Relaxed structures from a DFT study of a neutral Al atom on Ga's site in clean GaAs(001)-c(4×4)β, strained by −3.0% in its plane

They can include metastable forms and reference structures, such as a clean host or a free molecule. Learned potentials proposed many of the starting structures, and made any amorphous part.

A slab (AlAs62Ga47H12), relaxed in r2SCAN+rVV10 with the first 28 atoms held:
122
Lattice="10.9565 0 0 0 10.9565 0 0 0 32.5" pbc="T T F"
H 3.302 0.563 6
H 8.78 0.563 6
H 4.915 2.176 6
H 10.394 2.176 6
H 0.563 3.302 6
H 6.041 3.302 6
H 3.302 6.041 6
H 8.78 6.041 6
H 4.915 7.654 6
H 10.394 7.654 6
H 0.563 8.78 6
H 6.041 8.78 6
As 4.109 1.37 7.02
As 9.587 1.37 7.02
As 1.37 4.109 7.02
As 6.848 4.109 7.02
As 4.109 6.848 7.02
As 9.587 6.848 7.02
As 1.37 9.587 7.02
As 6.848 9.587 7.02
Ga 0 0 8.461
Ga 5.478 0 8.461
Ga 2.739 2.739 8.461
Ga 8.217 2.739 8.461
Ga 0 5.478 8.461
Ga 5.478 5.478 8.461
Ga 2.739 8.217 8.461
Ga 8.217 8.217 8.461
As 1.383 1.33 9.908
As 6.862 1.33 9.912
As 4.069 4.122 9.914
As 9.548 4.122 9.907
As 1.383 6.808 9.912
As 6.862 6.809 9.906
As 4.069 9.601 9.907
As 9.548 9.601 9.914
Ga 5.438 2.697 11.328
Ga 10.916 2.699 11.319
Ga 5.438 8.177 11.316
Ga 10.918 8.177 11.327
Ga 2.661 5.402 11.401
Ga 8.141 5.402 11.39
Ga 2.663 10.88 11.393
Ga 8.141 10.882 11.402
As 4.061 1.319 12.787
As 9.544 1.33 12.787
As 1.293 4.035 12.831
As 6.782 4.042 12.828
As 4.067 6.808 12.783
As 9.538 6.798 12.783
As 1.304 9.518 12.832
As 6.772 9.512 12.828
Ga 2.687 2.669 14.255
Ga 8.179 2.687 14.259
Ga 5.419 5.438 14.252
Ga 10.881 5.425 14.259
Ga 8.166 8.149 14.252
Ga 2.705 8.161 14.259
Ga 5.407 10.899 14.259
Ga 10.899 10.916 14.255
As 1.318 1.311 15.717
As 6.797 1.311 15.682
As 4.051 4.059 15.685
As 9.527 4.059 15.734
As 1.318 6.789 15.682
As 6.797 6.789 15.715
As 4.052 9.533 15.734
As 9.527 9.534 15.685
Ga 5.421 2.679 17.119
Ga 2.672 5.414 17.129
Ga 10.911 8.169 17.119
Ga 8.164 10.906 17.129
Ga 10.908 2.682 17.177
Ga 8.149 5.429 17.188
Ga 5.436 8.155 17.178
Ga 2.676 10.902 17.186
As 4.056 1.347 18.602
As 9.532 1.284 18.603
As 6.769 4.02 18.601
As 1.343 4.052 18.611
As 4.024 6.772 18.593
As 9.564 6.815 18.593
As 1.28 9.528 18.609
As 6.812 9.56 18.601
Ga 8.159 2.657 20.038
Ga 5.34 5.344 20.031
Ga 10.924 5.428 20.039
Ga 2.659 8.154 20.037
Ga 8.243 8.241 20.031
Ga 5.427 10.927 20.037
Ga 2.691 2.688 20.099
Ga 10.893 10.895 20.099
As 6.793 6.791 21.286
As 9.606 3.978 21.438
As 3.974 9.609 21.433
As 1.318 1.309 21.517
As 6.792 1.313 21.536
As 1.314 6.792 21.536
As 4.028 4.027 21.637
As 9.557 9.556 21.637
Ga 5.417 8.169 22.645
Al 8.165 5.42 22.664
Ga 10.928 2.658 23.02
Ga 2.661 10.921 23.028
Ga 8.268 0.135 23.061
Ga 5.314 2.488 23.064
Ga 2.491 5.316 23.061
Ga 0.14 8.27 23.065
As 6.844 4.142 24.225
As 9.442 6.741 24.225
As 4.15 6.854 24.214
As 6.73 9.434 24.216
As 3.913 1.296 24.642
As 9.673 1.328 24.638
As 1.301 3.912 24.64
As 1.332 9.67 24.644
As 5.878 5.884 25.693
As 7.698 7.704 25.694
As 8.539 3.212 25.754
As 10.371 5.044 25.753
As 3.22 8.534 25.754
As 5.05 10.365 25.754

A slab (AlAs62Ga47H12), relaxed in r2SCAN+rVV10 with the first 28 atoms held:
122
Lattice="10.9565 0 0 0 10.9565 0 0 0 32.5" pbc="T T F"
H 3.302 0.563 6
H 8.78 0.563 6
H 4.915 2.176 6
H 10.394 2.176 6
H 0.563 3.302 6
H 6.041 3.302 6
H 3.302 6.041 6
H 8.78 6.041 6
H 4.915 7.654 6
H 10.394 7.654 6
H 0.563 8.78 6
H 6.041 8.78 6
As 4.109 1.37 7.02
As 9.587 1.37 7.02
As 1.37 4.109 7.02
As 6.848 4.109 7.02
As 4.109 6.848 7.02
As 9.587 6.848 7.02
As 1.37 9.587 7.02
As 6.848 9.587 7.02
Ga 0 0 8.461
Ga 5.478 0 8.461
Ga 2.739 2.739 8.461
Ga 8.217 2.739 8.461
Ga 0 5.478 8.461
Ga 5.478 5.478 8.461
Ga 2.739 8.217 8.461
Ga 8.217 8.217 8.461
As 1.384 1.33 9.908
As 6.862 1.33 9.912
As 4.069 4.122 9.914
As 9.548 4.122 9.907
As 1.384 6.808 9.912
As 6.862 6.808 9.906
As 4.069 9.601 9.907
As 9.548 9.601 9.914
Ga 5.438 2.697 11.327
Ga 10.916 2.699 11.318
Ga 5.438 8.177 11.315
Ga 10.918 8.177 11.326
Ga 2.661 5.402 11.402
Ga 8.14 5.402 11.391
Ga 2.662 10.88 11.393
Ga 8.14 10.881 11.402
As 4.061 1.319 12.786
As 9.544 1.33 12.786
As 1.292 4.035 12.831
As 6.781 4.041 12.829
As 4.068 6.808 12.783
As 9.538 6.798 12.783
As 1.304 9.518 12.831
As 6.771 9.511 12.828
Ga 2.688 2.67 14.254
Ga 8.18 2.687 14.259
Ga 5.419 5.438 14.252
Ga 10.881 5.425 14.258
Ga 8.167 8.148 14.252
Ga 2.706 8.161 14.258
Ga 5.407 10.899 14.259
Ga 10.898 10.917 14.254
As 1.319 1.311 15.715
As 6.797 1.311 15.682
As 4.051 4.059 15.685
As 9.527 4.059 15.734
As 1.318 6.789 15.682
As 6.797 6.789 15.714
As 4.052 9.534 15.734
As 9.527 9.535 15.685
Ga 5.421 2.678 17.119
Ga 2.672 5.414 17.129
Ga 10.912 8.17 17.119
Ga 8.163 10.905 17.129
Ga 10.91 2.681 17.176
Ga 8.148 5.428 17.188
Ga 5.435 8.155 17.177
Ga 2.675 10.903 17.186
As 4.056 1.347 18.602
As 9.533 1.284 18.602
As 6.769 4.02 18.602
As 1.344 4.052 18.61
As 4.024 6.772 18.592
As 9.563 6.815 18.592
As 1.281 9.529 18.61
As 6.812 9.56 18.601
Ga 8.159 2.654 20.036
Ga 5.337 5.342 20.032
Ga 10.923 5.428 20.035
Ga 2.662 8.155 20.035
Ga 8.243 8.24 20.031
Ga 5.428 10.927 20.037
Ga 2.692 2.688 20.099
Ga 10.893 10.896 20.1
As 6.79 6.791 21.281
As 9.607 3.976 21.433
As 3.977 9.607 21.433
As 1.315 1.313 21.518
As 6.785 1.322 21.537
As 1.312 6.794 21.531
As 4.031 4.024 21.642
As 9.555 9.556 21.637
Ga 8.166 5.42 22.647
Ga 5.422 8.169 22.651
Ga 10.925 2.663 23.023
Ga 2.667 10.925 23.025
Ga 8.263 0.137 23.056
Al 5.329 2.505 23.08
Ga 2.488 5.32 23.055
Ga 0.139 8.267 23.059
As 6.86 4.158 24.225
As 9.434 6.729 24.216
As 4.149 6.857 24.215
As 6.731 9.434 24.222
As 3.922 1.287 24.647
As 9.668 1.329 24.635
As 1.299 3.919 24.638
As 1.332 9.668 24.637
As 5.879 5.886 25.693
As 7.705 7.701 25.691
As 8.542 3.214 25.756
As 10.37 5.05 25.753
As 3.215 8.535 25.754
As 5.047 10.369 25.76

A slab (AlAs62Ga47H12), relaxed in r2SCAN+rVV10 with the first 28 atoms held:
122
Lattice="10.9565 0 0 0 10.9565 0 0 0 32.5" pbc="T T F"
H 3.302 0.563 6
H 8.78 0.563 6
H 4.915 2.176 6
H 10.394 2.176 6
H 0.563 3.302 6
H 6.041 3.302 6
H 3.302 6.041 6
H 8.78 6.041 6
H 4.915 7.654 6
H 10.394 7.654 6
H 0.563 8.78 6
H 6.041 8.78 6
As 4.109 1.37 7.02
As 9.587 1.37 7.02
As 1.37 4.109 7.02
As 6.848 4.109 7.02
As 4.109 6.848 7.02
As 9.587 6.848 7.02
As 1.37 9.587 7.02
As 6.848 9.587 7.02
Ga 0 0 8.461
Ga 5.478 0 8.461
Ga 2.739 2.739 8.461
Ga 8.217 2.739 8.461
Ga 0 5.478 8.461
Ga 5.478 5.478 8.461
Ga 2.739 8.217 8.461
Ga 8.217 8.217 8.461
As 1.383 1.33 9.908
As 6.862 1.33 9.912
As 4.069 4.122 9.914
As 9.548 4.122 9.907
As 1.383 6.808 9.912
As 6.862 6.809 9.906
As 4.069 9.601 9.907
As 9.548 9.601 9.914
Ga 5.438 2.697 11.327
Ga 10.916 2.699 11.319
Ga 5.438 8.177 11.316
Ga 10.918 8.177 11.327
Ga 2.661 5.402 11.401
Ga 8.141 5.402 11.39
Ga 2.663 10.88 11.393
Ga 8.141 10.882 11.402
As 4.061 1.319 12.787
As 9.544 1.33 12.787
As 1.293 4.035 12.831
As 6.782 4.042 12.828
As 4.067 6.807 12.783
As 9.538 6.798 12.784
As 1.304 9.518 12.832
As 6.772 9.512 12.828
Ga 2.687 2.67 14.255
Ga 8.179 2.687 14.259
Ga 5.419 5.438 14.252
Ga 10.881 5.425 14.259
Ga 8.166 8.149 14.252
Ga 2.705 8.16 14.258
Ga 5.407 10.899 14.259
Ga 10.898 10.916 14.255
As 1.318 1.311 15.717
As 6.797 1.31 15.683
As 4.051 4.058 15.686
As 9.526 4.059 15.733
As 1.319 6.788 15.683
As 6.796 6.79 15.715
As 4.051 9.534 15.733
As 9.527 9.534 15.686
Ga 5.42 2.677 17.119
Ga 2.672 5.413 17.131
Ga 10.913 8.17 17.119
Ga 8.164 10.906 17.131
Ga 10.908 2.682 17.177
Ga 8.149 5.429 17.187
Ga 5.434 8.156 17.177
Ga 2.676 10.902 17.186
As 4.054 1.346 18.603
As 9.534 1.284 18.604
As 6.769 4.02 18.599
As 1.344 4.05 18.611
As 4.023 6.774 18.593
As 9.564 6.815 18.591
As 1.281 9.529 18.611
As 6.81 9.561 18.601
Ga 8.158 2.657 20.036
Ga 5.339 5.342 20.028
Ga 10.924 5.429 20.036
Ga 2.659 8.155 20.038
Ga 8.245 8.242 20.028
Ga 5.426 10.927 20.038
Ga 2.688 2.684 20.102
Ga 10.897 10.899 20.103
As 6.797 6.787 21.275
As 9.61 3.974 21.433
As 3.975 9.608 21.438
As 1.328 1.299 21.53
As 6.791 1.316 21.535
As 1.312 6.793 21.535
As 4.025 4.031 21.634
As 9.554 9.558 21.634
Ga 8.168 5.417 22.646
Ga 5.425 8.161 22.64
Ga 10.927 2.659 23.022
Ga 8.266 0.138 23.06
Ga 5.314 2.494 23.059
Ga 2.488 5.318 23.06
Ga 0.134 8.271 23.06
Al 2.673 10.91 23.058
As 6.853 4.152 24.211
As 9.432 6.732 24.211
As 4.153 6.853 24.209
As 6.731 9.431 24.21
As 9.668 1.332 24.639
As 1.297 3.917 24.64
As 3.923 1.318 24.655
As 1.309 9.66 24.657
As 5.882 5.883 25.687
As 7.7 7.7 25.688
As 3.221 8.534 25.748
As 5.05 10.364 25.749
As 8.532 3.22 25.751
As 10.363 5.05 25.75

A slab (AlAs62Ga47H12), relaxed in r2SCAN+rVV10 with the first 28 atoms held:
122
Lattice="10.9565 0 0 0 10.9565 0 0 0 32.5" pbc="T T F"
H 3.302 0.563 6
H 8.78 0.563 6
H 4.915 2.176 6
H 10.394 2.176 6
H 0.563 3.302 6
H 6.041 3.302 6
H 3.302 6.041 6
H 8.78 6.041 6
H 4.915 7.654 6
H 10.394 7.654 6
H 0.563 8.78 6
H 6.041 8.78 6
As 4.109 1.37 7.02
As 9.587 1.37 7.02
As 1.37 4.109 7.02
As 6.848 4.109 7.02
As 4.109 6.848 7.02
As 9.587 6.848 7.02
As 1.37 9.587 7.02
As 6.848 9.587 7.02
Ga 0 0 8.461
Ga 5.478 0 8.461
Ga 2.739 2.739 8.461
Ga 8.217 2.739 8.461
Ga 0 5.478 8.461
Ga 5.478 5.478 8.461
Ga 2.739 8.217 8.461
Ga 8.217 8.217 8.461
As 1.383 1.33 9.908
As 6.862 1.33 9.912
As 4.069 4.122 9.914
As 9.548 4.122 9.907
As 1.383 6.808 9.912
As 6.862 6.809 9.906
As 4.069 9.601 9.907
As 9.548 9.601 9.914
Ga 5.438 2.697 11.328
Ga 10.916 2.699 11.319
Ga 5.438 8.177 11.316
Ga 10.918 8.177 11.327
Ga 2.661 5.402 11.401
Ga 8.141 5.402 11.39
Ga 2.663 10.88 11.393
Ga 8.141 10.882 11.402
As 4.061 1.319 12.787
As 9.544 1.33 12.787
As 1.293 4.035 12.831
As 6.782 4.042 12.828
As 4.067 6.808 12.783
As 9.538 6.798 12.783
As 1.304 9.519 12.832
As 6.772 9.512 12.828
Ga 2.687 2.67 14.255
Ga 8.179 2.687 14.259
Ga 5.419 5.438 14.252
Ga 10.881 5.425 14.258
Ga 8.166 8.148 14.252
Ga 2.705 8.161 14.259
Ga 5.407 10.899 14.258
Ga 10.898 10.916 14.255
As 1.318 1.311 15.718
As 6.797 1.31 15.682
As 4.051 4.058 15.686
As 9.528 4.059 15.733
As 1.317 6.79 15.682
As 6.796 6.789 15.715
As 4.052 9.535 15.733
As 9.527 9.534 15.686
Ga 5.423 2.677 17.118
Ga 2.671 5.416 17.128
Ga 10.912 8.169 17.12
Ga 8.163 10.905 17.13
Ga 10.909 2.682 17.178
Ga 8.15 5.427 17.187
Ga 5.434 8.157 17.177
Ga 2.676 10.902 17.188
As 4.056 1.347 18.604
As 9.533 1.283 18.604
As 6.767 4.023 18.6
As 1.345 4.052 18.611
As 4.027 6.77 18.593
As 9.563 6.814 18.594
As 1.28 9.529 18.611
As 6.812 9.56 18.602
Ga 8.158 2.656 20.035
Al 5.337 5.34 20.039
Ga 10.924 5.429 20.038
Ga 2.66 8.154 20.035
Ga 8.246 8.243 20.033
Ga 5.426 10.926 20.038
Ga 2.692 2.689 20.104
Ga 10.894 10.897 20.101
As 6.793 6.792 21.28
As 9.606 3.977 21.435
As 3.975 9.607 21.435
As 1.314 1.313 21.521
As 6.792 1.313 21.536
As 1.314 6.791 21.536
As 9.557 9.558 21.638
As 4.027 4.028 21.65
Ga 5.421 8.166 22.65
Ga 8.166 5.42 22.651
Ga 10.922 2.663 23.028
Ga 2.661 10.921 23.029
Ga 8.266 0.136 23.063
Ga 5.317 2.485 23.066
Ga 2.484 5.316 23.068
Ga 0.137 8.266 23.062
As 6.853 4.15 24.217
As 9.433 6.731 24.219
As 4.15 6.853 24.216
As 6.731 9.433 24.219
As 3.916 1.295 24.646
As 9.668 1.33 24.642
As 1.294 3.916 24.648
As 1.329 9.666 24.644
As 5.881 5.881 25.692
As 7.699 7.698 25.694
As 8.531 3.217 25.757
As 10.361 5.048 25.758
As 3.218 8.532 25.755
As 5.049 10.362 25.758

A slab (AlAs62Ga47H12), relaxed in r2SCAN+rVV10 with the first 28 atoms held:
122
Lattice="10.9565 0 0 0 10.9565 0 0 0 32.5" pbc="T T F"
H 3.302 0.563 6
H 8.78 0.563 6
H 4.915 2.176 6
H 10.394 2.176 6
H 0.563 3.302 6
H 6.041 3.302 6
H 3.302 6.041 6
H 8.78 6.041 6
H 4.915 7.654 6
H 10.394 7.654 6
H 0.563 8.78 6
H 6.041 8.78 6
As 4.109 1.37 7.02
As 9.587 1.37 7.02
As 1.37 4.109 7.02
As 6.848 4.109 7.02
As 4.109 6.848 7.02
As 9.587 6.848 7.02
As 1.37 9.587 7.02
As 6.848 9.587 7.02
Ga 0 0 8.461
Ga 5.478 0 8.461
Ga 2.739 2.739 8.461
Ga 8.217 2.739 8.461
Ga 0 5.478 8.461
Ga 5.478 5.478 8.461
Ga 2.739 8.217 8.461
Ga 8.217 8.217 8.461
As 1.383 1.33 9.908
As 6.862 1.33 9.912
As 4.069 4.122 9.914
As 9.548 4.122 9.907
As 1.383 6.808 9.912
As 6.862 6.809 9.906
As 4.069 9.601 9.907
As 9.548 9.601 9.914
Ga 5.438 2.697 11.328
Ga 10.916 2.699 11.319
Ga 5.438 8.177 11.316
Ga 10.918 8.177 11.327
Ga 2.661 5.402 11.401
Ga 8.141 5.402 11.39
Ga 2.663 10.88 11.393
Ga 8.141 10.882 11.402
As 4.061 1.319 12.787
As 9.544 1.33 12.787
As 1.292 4.035 12.831
As 6.782 4.042 12.828
As 4.067 6.808 12.783
As 9.538 6.798 12.783
As 1.304 9.518 12.832
As 6.771 9.512 12.828
Ga 2.687 2.669 14.254
Ga 8.179 2.687 14.259
Ga 5.419 5.438 14.251
Ga 10.881 5.425 14.259
Ga 8.167 8.149 14.251
Ga 2.705 8.161 14.259
Ga 5.407 10.899 14.26
Ga 10.899 10.916 14.255
As 1.32 1.31 15.716
As 6.797 1.311 15.683
As 4.05 4.059 15.684
As 9.527 4.059 15.734
As 1.318 6.789 15.684
As 6.796 6.79 15.714
As 4.052 9.533 15.735
As 9.528 9.533 15.685
Ga 5.418 2.679 17.117
Ga 2.672 5.414 17.131
Ga 10.912 8.169 17.121
Ga 8.165 10.904 17.128
Ga 10.911 2.681 17.175
Ga 8.148 5.43 17.186
Ga 5.436 8.155 17.179
Ga 2.676 10.902 17.188
As 4.056 1.346 18.604
As 9.53 1.287 18.601
As 6.769 4.019 18.598
As 1.344 4.051 18.611
As 4.024 6.773 18.595
As 9.564 6.814 18.594
As 1.281 9.528 18.612
As 6.813 9.56 18.602
Al 8.155 2.657 20.042
Ga 5.34 5.343 20.03
Ga 10.925 5.428 20.04
Ga 2.661 8.156 20.039
Ga 8.245 8.24 20.032
Ga 5.428 10.927 20.041
Ga 2.691 2.687 20.101
Ga 10.893 10.898 20.099
As 6.794 6.79 21.281
As 9.61 3.974 21.439
As 3.976 9.608 21.437
As 1.314 1.313 21.522
As 6.792 1.313 21.545
As 1.316 6.792 21.535
As 4.028 4.027 21.639
As 9.556 9.557 21.639
Ga 5.421 8.165 22.648
Ga 8.167 5.419 22.651
Ga 10.929 2.664 23.034
Ga 2.661 10.922 23.03
Ga 8.267 0.133 23.069
Ga 5.312 2.488 23.067
Ga 2.49 5.316 23.063
Ga 0.137 8.266 23.061
As 6.853 4.15 24.217
As 9.433 6.732 24.218
As 4.152 6.852 24.214
As 6.731 9.43 24.219
As 3.912 1.297 24.649
As 9.67 1.33 24.646
As 1.33 9.665 24.643
As 1.303 3.918 24.651
As 5.881 5.881 25.692
As 7.7 7.698 25.695
As 8.533 3.219 25.757
As 10.364 5.049 25.756
As 3.219 8.531 25.753
As 5.049 10.362 25.757

A slab (AlAs62Ga47H12), relaxed in r2SCAN+rVV10 with the first 28 atoms held:
122
Lattice="10.9565 0 0 0 10.9565 0 0 0 32.5" pbc="T T F"
H 3.302 0.563 6
H 8.78 0.563 6
H 4.915 2.176 6
H 10.394 2.176 6
H 0.563 3.302 6
H 6.041 3.302 6
H 3.302 6.041 6
H 8.78 6.041 6
H 4.915 7.654 6
H 10.394 7.654 6
H 0.563 8.78 6
H 6.041 8.78 6
As 4.109 1.37 7.02
As 9.587 1.37 7.02
As 1.37 4.109 7.02
As 6.848 4.109 7.02
As 4.109 6.848 7.02
As 9.587 6.848 7.02
As 1.37 9.587 7.02
As 6.848 9.587 7.02
Ga 0 0 8.461
Ga 5.478 0 8.461
Ga 2.739 2.739 8.461
Ga 8.217 2.739 8.461
Ga 0 5.478 8.461
Ga 5.478 5.478 8.461
Ga 2.739 8.217 8.461
Ga 8.217 8.217 8.461
As 1.383 1.33 9.908
As 6.862 1.33 9.912
As 4.069 4.122 9.914
As 9.548 4.122 9.907
As 1.383 6.808 9.912
As 6.862 6.809 9.906
As 4.069 9.601 9.907
As 9.548 9.601 9.914
Ga 5.438 2.697 11.328
Ga 10.916 2.699 11.319
Ga 5.438 8.177 11.316
Ga 10.918 8.177 11.327
Ga 2.661 5.402 11.401
Ga 8.141 5.402 11.39
Ga 2.663 10.88 11.393
Ga 8.141 10.882 11.402
As 4.061 1.319 12.787
As 9.545 1.33 12.787
As 1.293 4.035 12.832
As 6.781 4.042 12.828
As 4.068 6.807 12.783
As 9.538 6.798 12.784
As 1.304 9.519 12.831
As 6.772 9.512 12.828
Ga 2.687 2.67 14.255
Ga 8.179 2.687 14.258
Ga 5.419 5.438 14.252
Ga 10.881 5.425 14.259
Ga 8.167 8.148 14.253
Ga 2.705 8.161 14.257
Ga 5.407 10.899 14.259
Ga 10.898 10.916 14.255
As 1.318 1.311 15.717
As 6.798 1.31 15.681
As 4.051 4.059 15.685
As 9.525 4.059 15.733
As 1.318 6.791 15.681
As 6.797 6.789 15.716
As 4.052 9.532 15.733
As 9.527 9.534 15.686
Ga 5.423 2.677 17.117
Ga 2.671 5.417 17.127
Ga 10.912 8.17 17.121
Ga 8.164 10.906 17.131
Ga 10.907 2.683 17.175
Ga 8.149 5.428 17.189
Ga 5.435 8.155 17.179
Ga 2.677 10.9 17.185
As 4.055 1.349 18.6
As 9.533 1.284 18.605
As 6.769 4.02 18.602
As 1.346 4.051 18.608
As 4.024 6.772 18.594
As 9.564 6.815 18.595
As 1.281 9.529 18.612
As 6.812 9.56 18.603
Ga 8.158 2.657 20.039
Ga 5.339 5.342 20.034
Ga 10.924 5.428 20.036
Ga 2.66 8.155 20.039
Ga 8.243 8.24 20.033
Ga 5.425 10.927 20.037
Al 2.693 2.69 20.103
Ga 10.894 10.897 20.105
As 6.792 6.791 21.283
As 9.608 3.976 21.437
As 3.975 9.608 21.437
As 1.316 1.315 21.524
As 6.792 1.313 21.536
As 1.314 6.791 21.536
As 4.028 4.029 21.646
As 9.555 9.555 21.638
Ga 8.165 5.418 22.65
Ga 5.418 8.166 22.649
Ga 10.921 2.66 23.032
Ga 2.658 10.92 23.033
Ga 8.267 0.136 23.063
Ga 5.321 2.491 23.067
Ga 2.49 5.32 23.068
Ga 0.138 8.266 23.062
As 6.855 4.15 24.22
As 9.433 6.731 24.217
As 4.151 6.856 24.219
As 6.731 9.433 24.217
As 3.915 1.298 24.645
As 9.666 1.329 24.646
As 1.298 3.916 24.647
As 1.328 9.665 24.648
As 5.883 5.883 25.694
As 7.701 7.7 25.693
As 8.534 3.219 25.76
As 10.365 5.05 25.756
As 3.22 8.534 25.758
As 5.051 10.366 25.756

A slab (AlAs62Ga47H12), relaxed in r2SCAN+rVV10 with the first 28 atoms held:
122
Lattice="10.9565 0 0 0 10.9565 0 0 0 32.5" pbc="T T F"
H 3.302 0.563 6
H 8.78 0.563 6
H 4.915 2.176 6
H 10.394 2.176 6
H 0.563 3.302 6
H 6.041 3.302 6
H 3.302 6.041 6
H 8.78 6.041 6
H 4.915 7.654 6
H 10.394 7.654 6
H 0.563 8.78 6
H 6.041 8.78 6
As 4.109 1.37 7.02
As 9.587 1.37 7.02
As 1.37 4.109 7.02
As 6.848 4.109 7.02
As 4.109 6.848 7.02
As 9.587 6.848 7.02
As 1.37 9.587 7.02
As 6.848 9.587 7.02
Ga 0 0 8.461
Ga 5.478 0 8.461
Ga 2.739 2.739 8.461
Ga 8.217 2.739 8.461
Ga 0 5.478 8.461
Ga 5.478 5.478 8.461
Ga 2.739 8.217 8.461
Ga 8.217 8.217 8.461
As 1.384 1.33 9.908
As 6.861 1.331 9.912
As 4.07 4.122 9.914
As 9.548 4.122 9.907
As 1.383 6.809 9.912
As 6.862 6.809 9.907
As 4.069 9.602 9.907
As 9.548 9.601 9.914
Ga 5.438 2.697 11.328
Ga 10.916 2.699 11.319
Ga 5.438 8.178 11.316
Ga 10.918 8.177 11.328
Ga 2.661 5.402 11.4
Ga 8.141 5.402 11.39
Ga 2.663 10.88 11.394
Ga 8.141 10.882 11.4
As 4.061 1.319 12.788
As 9.545 1.328 12.786
As 1.295 4.034 12.831
As 6.782 4.042 12.829
As 4.066 6.808 12.782
As 9.538 6.798 12.784
As 1.304 9.518 12.833
As 6.771 9.514 12.827
Ga 5.417 5.439 14.25
Ga 8.165 8.151 14.25
Ga 2.688 2.67 14.257
Ga 8.18 2.685 14.257
Ga 10.883 5.424 14.257
Ga 2.705 8.16 14.26
Ga 5.407 10.899 14.261
Ga 10.898 10.916 14.256
As 1.319 1.31 15.719
As 6.797 1.312 15.684
As 4.052 4.059 15.687
As 9.526 4.059 15.731
As 1.317 6.789 15.684
As 6.798 6.787 15.712
As 4.052 9.534 15.736
As 9.527 9.534 15.687
Ga 5.421 2.679 17.124
Ga 2.672 5.414 17.131
Ga 10.912 8.169 17.124
Ga 8.163 10.906 17.131
Ga 10.909 2.682 17.176
Al 8.151 5.428 17.189
Ga 5.436 8.155 17.178
Ga 2.676 10.902 17.188
As 4.055 1.347 18.604
As 9.532 1.285 18.605
As 6.77 4.023 18.607
As 1.343 4.053 18.612
As 4.024 6.772 18.595
As 9.562 6.815 18.6
As 1.281 9.529 18.612
As 6.812 9.56 18.603
Ga 8.157 2.655 20.042
Ga 5.337 5.343 20.037
Ga 10.926 5.43 20.042
Ga 2.66 8.155 20.039
Ga 8.244 8.243 20.037
Ga 5.426 10.927 20.039
Ga 2.69 2.688 20.101
Ga 10.893 10.897 20.102
As 6.792 6.793 21.285
As 9.607 3.977 21.438
As 3.975 9.608 21.437
As 1.314 1.314 21.522
As 6.792 1.311 21.539
As 1.316 6.792 21.539
As 4.026 4.028 21.641
As 9.557 9.558 21.641
Ga 8.165 5.419 22.651
Ga 5.419 8.167 22.651
Ga 10.923 2.663 23.029
Ga 2.66 10.922 23.03
Ga 8.267 0.136 23.067
Ga 5.318 2.491 23.064
Ga 2.49 5.317 23.067
Ga 0.137 8.267 23.064
As 6.853 4.151 24.219
As 9.433 6.732 24.219
As 4.151 6.854 24.218
As 6.73 9.433 24.22
As 3.915 1.299 24.644
As 9.669 1.33 24.645
As 1.298 3.916 24.647
As 1.329 9.668 24.646
As 5.882 5.883 25.694
As 7.7 7.7 25.695
As 8.533 3.219 25.758
As 10.364 5.049 25.757
As 3.219 8.535 25.757
As 5.049 10.366 25.758
